{"formula": "Zr4SiC3", "sg": "P63/mmc", "xc": "r2SCAN, from the optical spectrum", "intraband plasma frequency [eV]": 4.22}
{"formula": "Sc2Hg3In3", "sg": "Pmmm", "xc": "Eliashberg theory (on r2SCAN's linear response, with PBEsol's spin-orbit correction)", "electron–phonon coupling constant times mean square phonon energy (r2SCAN, including any spin–orbit correction) [meV²]": 71, "α²F-weighted log-average phonon energy from r2SCAN, including any correction for SOC [meV]": 9.2}
{"formula": "Cu₂SrO₂", "sg": "I4₁/amd, tetragonal", "case": "temperature: 600, carriers: electrons, doping: 19", "xc": "r2SCAN+U", "effective polar-mode energy E_po [meV]": 32, "P-wave modulus M as provided to AMSET [GPa]": 124}
{"formula": "Tl₂Tc₃S₂", "sg": "C2/m, monoclinic", "xc": "r2SCAN+rVV10", "spin polarization of the current (negative for minority spin) [%]": -28, "√⟨v_F²⟩ [10⁵ m/s]": 2.82, "minimum directional plasma frequency [eV]": 1.08, "resistivity–mean free path product [10⁻¹⁶ Ω m²]": 27.3, "ρλ along the best axis [10⁻¹⁶ Ω m²]": 15.9, "resistivity–mean free path product along the least favorable axis [10⁻¹⁶ Ω m²]": 91.5}
{"formula": "Ag₃RbTe₂", "sg": "P1̄, triclinic", "xc": "r2SCAN+rVV10", "enthalpy of formation [eV per atom]": -0.45}
{"formula": "NiMg₂Sc", "sg": "I4/mmm, tetragonal", "xc": "DFT (r2SCAN)", "net magnetic moment μ [μ_B/atom]": 0.00}
{"formula": "Hg₃Dy₂", "sg": "P2₁/m, monoclinic", "xc": "linear response in r2SCAN", "λ": 0.46}
{"formula": "OsYB₂", "sg": "Pnma, orthorhombic", "case": "(210) facet", "xc": "DFT (r2SCAN)", "surface energy γ [J/m²]": 2.02}
{"formula": "PtNi₄Zr", "sg": "F4̄3m, cubic", "xc": "DFT (r2SCAN)", "K_0 [GPa]": 217}
{"formula": "elpasolite GaKRb₂F₆", "sg": "Fm3̄m, cubic", "xc": "r2SCAN with independent particles and HSE06's gap, at long wavelengths", "Δn(ω→0) in the IPA": 0.000, "zero-frequency IPA refractive index n(0)": 1.43}
{"formula": "Sc₈CdS₄", "sg": "I4/m, tetragonal", "xc": "DFT (r2SCAN)", "enthalpy of formation [eV per atom]": -1.29}
{"formula": "W₃Bi₁₇O₃₄", "sg": "P1, triclinic", "xc": "r2SCAN+U", "computed minimum direct band gap [eV]": 1.82}